We ran r²SCAN+rVV10 on HBr/Si(100) at a coverage of 0.8 HBr per nm², starting from the clean p(2×2) buckled-dimer surface (1.18 nm² slab cell) and found that its Bader charge state (average net charge) of newly added H attached to 1 Si is -0.66 e and its ⟨d(H–Si)⟩ for added H bonded to 1 Si is 1.490 Å.

We ran r²SCAN+rVV10 on β-Si3N4(0001) with 6.0 NH2 and 6.0 NH per nm², after replacing 4.0 NH2 per nm² by Cl (1.50 nm² cell) and found that its Bader charge state (average net charge) of newly added Cl attached to 1 Si is -0.80 e and its ⟨d(Cl–Si)⟩ for added Cl bonded to 1 Si is 2.084 Å.

When a reconstructed, initially bare β-Ga2O3(010) surface with 0.7 HF/nm² adsorbed (1.37 nm² slab cell) is calculated with r²SCAN+rVV10 (remark: a rebuilt layer, which a real surface needn't reach), the Bader charge state (average net charge) of newly added F attached to 2 Ga is -0.78 e and the ⟨d(F–Ga)⟩ for added F bonded to 2 Ga is 1.951 Å.

We ran r²SCAN+rVV10 on an initially bare amorphous Al2O3 slab with 7.2 O/nm² removed and 2 Cl added in place of each (1.11 nm² slab cell) (remark: a rebuilt layer, which a real surface needn't reach; one patch of a glass that a learned potential made) and found that its Bader charge state (average net charge) of newly added Cl attached to 2 Al is -0.83 e and its ⟨d(Cl–Al)⟩ for added Cl bonded to 2 Al is 2.322 Å.